Calculated properties

wurtzite gallium mononitride [P6_3mc], point defect Ge_N, charge +1, spin 1, about C3v symmetry, nucleus: Ga with 3 N at 1.90 to 1.92 Å and 1 Ge at 2.35 Å, 2.35 Å from the atom with the most spin, mean of 3 alike
functional: DD-PBE0 on HSE06 geometries
remark: the isotropic part lacks core polarization
isotropic hyperfine parameter a(⁶⁹Ga): 19.5 MHz
Ga-69 dipolar hyperfine constant A_dip (A∥ = A_iso + 2A_dip): 26.7 MHz